Calculated properties

crystal, symmetry, case, theory, remark, result
monoclinic InB3N3Sb, Cm, -, DFT-HSE06, doubtful: it relaxed to a cell whose proportions differ from the given one's by over 8%, average volume per atom 18.6 Å^3/atom
tetragonal ScHf2Mg2, I4/mmm, -, DFT-PBEsol, -, theoretical Eg 0.00 eV
WC-type NbN, -, shear strain of +2.25% between the [1-100] and [0001] directions, DFT-HSE06, -, "near-Fermi-level density of states (DOS, window half-width ≈ 0.2 eV) 0.027 states/eV per atom; strain energy 4.186 meV/atom; shear stress component 5.586 GPa"
tetragonal Li4OBr2, I4/mmm, "biaxially strained by +2% in the (110) plane, cell otherwise fixed", DFT (LDA), -, electron effective mass m* 0.42 m0